TaMn4As4F (I-4, No. 82) / DFT-HSE06 / computed bandgap energy: 1.41 eV
ThO(CN2) (P21/m, No. 11) / DFT-r2SCAN / computed bandgap energy: 3.58 eV
RbTlSe2 (I4/mcm, No. 140) / HSEsol / computed bandgap energy: 1.98 eV
Lu(OH)2Cl (P21/m, No. 11) / DFT-HSE06 / computed bandgap energy: 6.39 eV
VMo4GeB2 (I4/mcm) / DFT-r2SCAN / computed bandgap energy: 0.00 eV
chalcopyrite LiGaTe2 (I-42d, No. 122) / HSEsol / computed bandgap energy: 2.46 eV; vs observed: band gap = 2.31 eV (chalcopyrite)
Cs3NiCoO5 (P21/m, No. 11) / DFT-r2SCAN / computed bandgap energy: 0.00 eV
Cr3GeC (Cmcm, No. 63), without spin polarization / DFT-r2SCAN / computed bandgap energy: 0.00 eV
CaLaCoO4 (P4/nmm, No. 129), without spin polarization / DFT-r2SCAN / computed bandgap energy: 0.54 eV
BaCuP (P63/mmc) / DFT-HSE06 / computed bandgap energy: 0.26 eV
Ag2ZnGeTe4 (I-4, No. 82) / DFT-HSE06 / computed bandgap energy: 0.90 eV
KSi (I-43m, No. 217), start: HSE06 / GW (G0W0 from HSE06) / computed bandgap energy: 2.60 eV
ZnBe2MoN4 (P-42m) / r2SCANh / computed bandgap energy: 2.85 eV
Cs2MgHfTe4 (C222, No. 21) / DFT-HSE06 / computed bandgap energy: 2.37 eV
U4Ru7As6 (Im-3m) / DFT-PBE / computed bandgap energy: 0.00 eV
LiZrRhPb (F-43m) / DFT-r2SCAN / computed bandgap energy: 1.35 eV
La2TiN3H (Immm, No. 71) / DFT-r2SCAN / computed bandgap energy: 0.29 eV
SrCaFe2O6 (R32, No. 155) / r2SCAN+U / computed bandgap energy: 0.00 eV
AlCmO3 (R-3c, No. 167) / DFT-r2SCAN / computed bandgap energy: 4.03 eV
RbMnO2 (Cmcm, No. 63) / DFT-HSE06 / computed bandgap energy: 3.73 eV
Li2PtS3 (C2/m, No. 12) / DFT-PBE / computed bandgap energy: 1.14 eV
B9O (Cmcm) / DFT-HSE06 / computed bandgap energy: 3.31 eV
Ba2As (I-42d, No. 122) / r2SCAN+rVV10 / computed bandgap energy: 0.00 eV
TiCl3 (Pmmn, No. 59), without spin polarization / r2SCAN+rVV10 / computed bandgap energy: 0.51 eV
Rb2P3 (Fmmm, No. 69) / r2SCAN+rVV10 / computed bandgap energy: 0.93 eV
Mg2PtH4 (I4/mmm) / r2SCANh / computed bandgap energy: 0.00 eV
La4O4(O2)F2 (Cmm2) / DFT-HSE06 / computed bandgap energy: 4.27 eV
CuFe2O4 (P21/m, No. 11) / r2SCAN+rVV10 / computed bandgap energy: 0.18 eV
SnNbS2 (P63/mmc, No. 194) / DFT-r2SCAN / computed bandgap energy: 0.00 eV
Co2PdNb4Se12 (C2/m, No. 12) / DFT-HSE06 / computed bandgap energy: 0.00 eV
GeS2-II, start: r²SCAN / GW (G0W0 from r2SCAN) / computed bandgap energy: 4.09 eV; vs observed: GeS2 (phase not stated): band gap = 3.4 eV
HfNiSi (Pnma), no spin / DFT-r2SCAN / computed bandgap energy: 0.00 eV